DFT results

r2SCAN with HSE06 band edges gives F on O's site in Ti(SeO3)2 (P21/c) (site 4e at 0.1 0.05 0.75, in the growth that favours it most) a defect formation energy at mid-gap of 0.13 eV.
r2SCAN with HSE06 band edges gives H at an interstitial site in Zn$_2$VN$_3$ (Cmc2$_1$) (growth conditions giving the lowest defect formation energy) a defect formation energy at mid-gap of 0.69 eV.